Compound; Space group; measured; Theory; Result
PbBiO2I (lead bismuth oxyiodide); C2/m; PbBiO2I (I4/mmm): optical gap 1.92 eV (powder, diffuse reflectance); HSE06; calculated energy band gap 2.85 eV
Mg2H(BH4)3; Cc; -; r²SCAN; volume 11.4 Å³/atom
TaOF3 (tantalum oxytrifluoride); P-4; -; r²SCAN+rVV10; volume 13.0 Å³/atom
Li2PbF6 (lithium hexafluoroplumbate); R-3; -; r²SCAN+rVV10; "theoretical density 5.17 g/cm3; energy relative to competing phases 106 meV/atom; cohesive energy 3.86 eV per atom"
Hf2Os3Y; P4/mmm; -; r²SCAN; net magnetic moment μ 0.00 μB/atom
CuPdS4; P2/m; -; the RPA on formation and cohesion (on PBEsol's orbitals); "energy of formation from the elements within the RPA -0.19 eV per atom; cohesive energy E_coh from ACFDT-RPA 3.10 eV per atom"
NaMg4BN4; R-3m; -; r²SCAN; volume 12.8 Å³/atom
Cu2PtRhZn4; I4/mmm; -; r²SCAN; formation energy -0.33 eV per atom